Computed values

With DFT-PBEsol, we obtain for EuScZn4 (Pmmm) a volume of 18.3 Å³/atom.
Calculations on Cs2KMoBr4F2 (I4/mmm) with hybrid DFT (HSE06) yield a magnetic moment of 0.30 μB/atom.
With DFT (r2SCAN), we obtain for TaNbV2C3 (R3m) a computed band gap of 0.00 eV.
Calculations on CoPd8 (I4/mmm) with DFT (LDA) yield a magnetic moment of 0.50 μB/atom.
With G0W0+BSE, we obtain for CaTaNbO6 (Cm) a binding energy of the lowest direct exciton of 1.168 eV, an energy of the lowest bright exciton of 5.480 eV and a refractive index at 589 nm with excitons of 2.000.
Calculations on Ca2H2O2ClBr (P3m1) (constrained to the Pb2H2O2ClBr lattice) with DFT (r2SCAN) yield a mean distance to the nearest neighbour of 1.847 Å and a mean distance from the Ca site to its 3 nearest neighbours of 2.485 Å.
Calculations on ordered Sn0.125Ge0.75Si0.125 (I-4) ((001) biaxial strain, ε = +2%) with GFN1-xTB (tight binding) yield a volume of 25.2 Å³/atom.
Calculations on SrMgZnGa2 (I-4m2) (at 2 GPa) with DFT (r2SCAN) yield a density of states within about 0.2 eV of the Fermi level of 0.384 states/eV per atom.
With SevenNet-l3i5 (machine-learned potential), we obtain for famatinite Cu3SbS4 (I-42m) (uniaxial strain ∥ [100]: -2%) a lowest optical phonon at the zone centre (negative if imaginary) of 58.73 cm⁻¹.
Calculations on Ni3N (P6322) ((10-10) biaxial strain, ε = +1.2%) with PET-OMAD-S (machine-learned potential) yield a volume of 9.6 Å³/atom.
With hybrid DFT (HSE06), we obtain for BaCu2Si (P63/mmc) a density of states within about 0.2 eV of the Fermi level of 0.285 states/eV per atom.
With DFT (r2SCAN), we obtain for SrMgAu2Sn2 (P-3m1) (on the lattice of SrMgAu2Ga2) a mean distance to the nearest neighbour of 2.765 Å and a mean distance from the Sn site to its 7 nearest neighbours of 2.900 Å.